Formula & Symmetry & Case & Theory & Size of cubic forces relative to harmonic forces in per cent for classical thermal motion & Four-phonon scattering as a percentage of all scattering of heat-carrying phonons & Wave-like tunneling share of κ$_L$ in percent \\
\hline
alpha-copper gallium oxide & - & absolute temperature 300 K & DFT (r2SCAN) & 16 & 14 & 0.00 \\
half-Heusler ErAuSn & F-43m & at 600 K & DFT (r2SCAN) & 23 & 12 & 2 \\
monoclinic KCuGaF$_6$ & No. 14 & absolute temperature 300 K & DFT (r2SCAN) & 20 & 19 & 56 \\
pyrochlore lanthanum hafnate & - & absolute temperature 300 K & DFT (r2SCAN) & 14 & 15 & 20 \\
orthorhombic Ba$_4$PtTi$_2$O$_{10}$ & No. 64 & absolute temperature 600 K & DFT (r2SCAN) & 22 & 22 & 44 \\
L12 VPt$_3$ & - & absolute temperature 300 K & DFT (r2SCAN) & 16 & 7 & 2 \\
monoclinic BaAs$_2$P & No. 12 & absolute temperature 300 K & r2SCAN+rVV10 & 18 & 6 & 3 \\
monoclinic K$_5$Hf$_2$F$_{13}$ & No. 12 & absolute temperature 300 K & DFT (r2SCAN) & 21 & 16 & 33 \\